{"compound": "Cs4LiSiO4", "space_group": "No. 82", "method": "GGA-PBE", "magnetic moment [μB per atom]": 0.00}
{"compound": "BaBr2", "space_group": "Pbca", "method": "r²SCAN", "magnetic moment [μB per atom]": 0.00}
{"compound": "Ag2ZrF6", "space_group": "Pmn21", "method": "r²SCAN", "magnetic moment [μB per atom]": 0.00}
{"compound": "FeCoGa2", "space_group": "No. 139", "method": "r²SCAN", "magnetic moment [μB per atom]": 0.00}
{"compound": "Th3RhIr2Sn3", "space_group": "No. 189", "method": "r²SCAN", "magnetic moment [μB per atom]": 0.00}
{"compound": "TaS2Br2", "space_group": "No. 2", "method": "r²SCAN+rVV10", "magnetic moment [μB per atom]": 0.00}
{"compound": "Cu2Mg3S4", "space_group": "No. 166", "method": "r²SCAN", "magnetic moment [μB per atom]": 0.00}
{"compound": "Na2SnO2 (sodium stannite)", "space_group": "No. 12", "method": "vdW-DF-cx", "magnetic moment [μB per atom]": 0.00}
{"compound": "CsCl-type YTl", "method": "GGA-PBE", "magnetic moment [μB per atom]": 0.00}
{"compound": "LuAgTe2", "space_group": "No. 156", "method": "r²SCAN", "magnetic moment [μB per atom]": 0.00}
{"compound": "γ-magnesium hydride", "method": "r²SCAN", "magnetic moment [μB per atom]": 0.00}
{"compound": "NaAlMo2O8", "space_group": "C2/c", "method": "r²SCAN", "magnetic moment [μB per atom]": 0.00}
{"compound": "rock-salt ThN", "space_group": "Fm-3m", "method": "GGA-PBE", "magnetic moment [μB per atom]": 0.00}
{"compound": "EuBeAsF", "space_group": "No. 166", "method": "r²SCAN", "magnetic moment [μB per atom]": 1.75}
{"compound": "ThVB4", "space_group": "No. 65", "method": "r²SCAN", "magnetic moment [μB per atom]": 0.00}
{"compound": "hexagonal zirconium ruthenium phosphide", "method": "r²SCAN", "magnetic moment [μB per atom]": 0.00}
{"compound": "SnS2", "space_group": "Fd-3m", "method": "HSE06+D3", "magnetic moment [μB per atom]": 0.00}
{"compound": "Y4Ni2CdSn", "space_group": "No. 140", "method": "BEEF-vdW", "magnetic moment [μB per atom]": 0.00}
{"compound": "CePtGa2", "space_group": "No. 63", "method": "r²SCAN", "magnetic moment [μB per atom]": 0.00}
{"compound": "LaBiOSeS", "space_group": "No. 129", "method": "r²SCAN+rVV10", "magnetic moment [μB per atom]": 0.00}
{"compound": "Fe2CoNi", "space_group": "No. 123", "method": "GGA-PBE", "magnetic moment [μB per atom]": 2.00}
{"compound": "CsIrPb4", "space_group": "No. 125", "method": "GGA-PBE", "magnetic moment [μB per atom]": 0.00}
{"compound": "La2Be2SnO7", "space_group": "No. 113", "method": "r²SCAN", "magnetic moment [μB per atom]": 0.00}
{"compound": "YNiSn", "space_group": "No. 62", "method": "GGA-PBE", "magnetic moment [μB per atom]": 0.00}
{"compound": "LaRuSi", "space_group": "No. 129", "method": "r²SCAN+rVV10", "magnetic moment [μB per atom]": 0.00}
{"compound": "Mg2SnSe4", "space_group": "I-4", "method": "r²SCAN+rVV10", "magnetic moment [μB per atom]": 0.00}
{"compound": "GaRhO3", "space_group": "No. 148", "method": "r²SCAN", "magnetic moment [μB per atom]": 0.00}
{"compound": "Ho2NiAu2Sb2", "space_group": "No. 115", "method": "GGA-PBEsol", "remark": "4f moments left out", "magnetic moment [μB per atom]": 0.00}
{"compound": "NaYTiO4", "space_group": "P4/nmm", "method": "r²SCAN+rVV10", "magnetic moment [μB per atom]": 0.00}
{"compound": "LaPt4B", "space_group": "No. 191", "method": "r²SCAN+rVV10", "magnetic moment [μB per atom]": 0.00}
{"compound": "AgAuCd2", "space_group": "Fm-3m", "method": "GGA-PBE", "magnetic moment [μB per atom]": 0.00}
{"compound": "LiMgHf2Sb2", "space_group": "P-4m2", "method": "GGA-PBE", "magnetic moment [μB per atom]": 0.00}